{"formula": "V₄Cr₃Ir intermetallic", "sg": "P4/mmm", "case": "hafnium atom occupying a vanadium lattice site, 1 in 16", "xc": "LDA", "density of states within about 0.4 eV of the Fermi energy [states/eV per atom]": 0.658}
{"formula": "FeCo₃B₄ (iron cobalt boride)", "sg": "Cm", "xc": "PET-OMat-S (machine-learned potential)", "shear modulus (VRH average) [GPa]": 136.3, "aggregate Young's modulus Y (VRH) [GPa]": 353.3, "maximum zone-centre phonon frequency ω_max of the modelled cell [cm⁻¹]": 668.2, "excess enthalpy over a mechanical mixture of Cmcm FeB and Cmcm CoB [meV/atom]": 10.32, "Voigt-Reuss-Hill Poisson ratio ν_VRH": 0.296, "isotropic aggregate VP [km s⁻¹]": 8.019}
{"formula": "Cr1 F1 O4 Y1", "sg": "C2/m", "case": "sulfur atom occupying an oxygen lattice site (site 1 of 3), 1 in 16", "xc": "PBEsol+DMFT", "largest persistent d-electron local moment in the paramagnet [μB]": 0.041, "largest unscreened (instantaneous) d-shell local moment [μB]": 1.722}
{"formula": "Pb4 S4 Se3 Sn3", "sg": "Cm", "case": "chlorine atom occupying a sulfur lattice site (site 3 of 4), 1 in 12", "xc": "PBEsol", "substitutional energy [eV]": -0.2}